According to PET-OMAD-S (machine-learned potential), the orthorhombic Ca2Pd2Cu(1 0 0) surface in Immm (4.2 Å film) has a surface energy of 1.06 J/m².
According to HSE06, the (100) surface of TiV2N in P4/nmm (9.0 Å film) (remark: doubtful: it includes the strain energy of another functional's geometry) has a surface energy of 2.86 J/m².
According to PBEsol+D3, the monoclinic CdHg2Te3(0 1 0) surface in Cc (6.9 Å film) (remark: doubtful: it includes the strain energy of another functional's geometry) has a surface energy of 0.40 J/m².
At the PBEsol level, the tetragonal MoCo3Ni4(1 0 0) surface in I4/mmm (6.9 Å film) (remark: doubtful) shows a surface energy of 2.85 J/m².
According to PBEsol, the tetragonal Ti4TaAl5(1 1 0) surface in P4/mmm (7.9 Å film) has a surface energy of 1.91 J/m².
At the HSE06 level, the tetragonal Ti5Rh4Pt(1 1 0) surface in P4/mmm (8.2 Å film) (remark: doubtful: it includes the strain energy of another functional's geometry) shows a surface energy of 2.05 J/m².
According to MACE-MPA-0 (machine-learned potential), the monoclinic In2HfCl2Br4(1 1 0) surface in C2/m (11.7 Å film) has a surface energy of 0.00 J/m².
According to HSE06, the trigonal PdPt2NiGe2(11-20) surface in P3m1 (4.0 Å film) (remark: doubtful: it includes the strain energy of another functional's geometry) has a surface energy of 1.50 J/m².